DFT results

Crystal, Space group, Functional, Quadrupole coupling size (Sb) [MHz], Highest NQR line (Sb) [MHz]
CuSbS2, Pnma, r2SCAN+rVV10, 175, 51.1